We ran PET-OMat-S (machine-learned potential) on RuCoPtSi6 in P3m1, #156 and found that its Hill shear modulus is 38.55 GPa, its aggregate Young's modulus Y (VRH) is 106.9 GPa, its single-crystal elastic constant C11 is 203.6 GPa, its single-crystal elastic constant C12 is 115.3 GPa, its single-crystal elastic constant C13 is 144.1 GPa and its single-crystal elastic constant C33 is 198.4 GPa.
We ran GGA-PBEsol on Hg3SeTe2 in I-4m2, #119 (on the lattice of Cd3SeTe2) and found that its Hill shear modulus is 13.37 GPa, its aggregate Young's modulus Y (VRH) is 36.74 GPa, its single-crystal elastic constant C11 is 72.93 GPa, its single-crystal elastic constant C12 is 31.12 GPa, its single-crystal elastic constant C13 is 43.45 GPa and its single-crystal elastic constant C33 is 57.10 GPa.
We ran WC on MgPbN2 in R-3m and found that its Hill shear modulus is 96.22 GPa, its aggregate Young's modulus Y (VRH) is 232.6 GPa, its single-crystal elastic constant C11 is 292.1 GPa, its single-crystal elastic constant C12 is 73.83 GPa, its single-crystal elastic constant C13 is 52.36 GPa and its single-crystal elastic constant C33 is 259.8 GPa.
When wurtzite AlP in P6_3mc, #186 is calculated with DFT-LDA, the Hill shear modulus is 45.49 GPa, the aggregate Young's modulus Y (VRH) is 116.8 GPa, the single-crystal elastic constant C11 is 157.6 GPa, the single-crystal elastic constant C12 is 63.70 GPa and the single-crystal elastic constant C13 is 47.82 GPa.
We ran PET-OMat-S (machine-learned potential) on TiPtSi in F-43m, #216 and found that its Hill shear modulus is 70.97 GPa, its aggregate Young's modulus Y (VRH) is 185.9 GPa, its single-crystal elastic constant C11 is 230.7 GPa, its single-crystal elastic constant C12 is 129.2 GPa, its single-crystal elastic constant C44 is 88.83 GPa and its Poisson's ratio (Voigt–Reuss–Hill average) is 0.310.
We ran GGA-PBE on ordered Sc0.5Ga0.5N in P3m1, #156 (on the lattice of InGaN2) and found that its Hill shear modulus is 59.21 GPa, its aggregate Young's modulus Y (VRH) is 152.3 GPa, its single-crystal elastic constant C11 is 219.0 GPa, its single-crystal elastic constant C12 is 78.59 GPa and its single-crystal elastic constant C13 is 69.49 GPa.
When TiNbSi2 in Immm, #71 is calculated with PET-OMat-S (machine-learned potential), the Hill shear modulus is 69.29 GPa, the aggregate Young's modulus Y (VRH) is 180.5 GPa, the Poisson's ratio (Voigt–Reuss–Hill average) is 0.302, the longitudinal sound speed in the polycrystalline material is 6.782 km s⁻¹, the v_t (polycrystal) is 3.610 km s⁻¹ and the elastic Debye temperature θ_D is 482.9 K.
We ran SevenNet-0 (machine-learned potential) on TiCr2Ta3C6 in P3, #143 and found that its Hill shear modulus is 44.59 GPa, its aggregate Young's modulus Y (VRH) is 124.2 GPa, its single-crystal elastic constant C11 is 236.2 GPa, its single-crystal elastic constant C12 is 176.2 GPa, its single-crystal elastic constant C13 is 144.0 GPa and its single-crystal elastic constant C33 is 344.4 GPa.
When HfZr2SiO8 in Cmm2, #35 is calculated with MACE-MPA-0 (machine-learned potential), the Hill shear modulus is 102.5 GPa, the aggregate Young's modulus Y (VRH) is 263.7 GPa, the Poisson's ratio (Voigt–Reuss–Hill average) is 0.286, the longitudinal sound speed in the polycrystalline material is 7.479 km s⁻¹, the v_t (polycrystal) is 4.097 km s⁻¹ and the elastic Debye temperature θ_D is 598.9 K.
We ran SevenNet-l3i5 (machine-learned potential) on Pb2HfRuO6 in C2/m, #12 and found that its Hill shear modulus is 43.91 GPa, its aggregate Young's modulus Y (VRH) is 121.5 GPa, its Poisson's ratio (Voigt–Reuss–Hill average) is 0.384, its longitudinal sound speed in the polycrystalline material is 4.877 km s⁻¹, its v_t (polycrystal) is 2.116 km s⁻¹ and its elastic Debye temperature θ_D is 299.8 K.
When Hf2Pd in I4/mmm, #139 is calculated with PET-OMat-S (machine-learned potential), the Hill shear modulus is 43.16 GPa, the aggregate Young's modulus Y (VRH) is 116.6 GPa, the single-crystal elastic constant C11 is 192.6 GPa, the single-crystal elastic constant C12 is 86.69 GPa, the single-crystal elastic constant C13 is 117.8 GPa and the single-crystal elastic constant C33 is 146.2 GPa.
We ran PET-MAD-S 1.6 (machine-learned potential) on Ti4TaW3C4 in Cm, #8 and found that its Hill shear modulus is 98.96 GPa, its aggregate Young's modulus Y (VRH) is 258.9 GPa, its Poisson's ratio (Voigt–Reuss–Hill average) is 0.308, its longitudinal sound speed in the polycrystalline material is 5.808 km s⁻¹, its v_t (polycrystal) is 3.058 km s⁻¹ and its elastic Debye temperature θ_D is 436.2 K.